DFT results

Within r2SCAN+rVV10, C14H13IN2PdS (P-1) is found to have an average QTAIM atomic volume of N of 12.1 Å^3, an average QTAIM atomic volume of H of 7.0 Å^3, an average QTAIM atomic volume of Pd of 21.8 Å^3, an average QTAIM atomic volume of C of 10.3 Å^3, an average QTAIM atomic volume of S of 21.1 Å^3 and an average QTAIM atomic volume of I of 48.7 Å^3.